{"formula": "GaSb(110) clean surface", "case": "reaction Zn(C2H5)2(g) → ZnC2H5* + C2H5* (dissociative adsorption; ZnC2H5 goes to the Sb atom and C2H5 to the Ga atom) at two bonded surface atoms (bare Ga and bare Sb), 1.58 nm² slab cell", "xc": "r2SCAN+rVV10", "TS distance between the Zn and Sb atoms that become bonded [Å]": 2.78, "TS distance between the C and Ga atoms that become bonded [Å]": 2.17, "TS bond length of the Zn–C bond that is cleaved [Å]": 2.27, "lower bound on the imaginary frequency of the transition state [1/cm]": 35}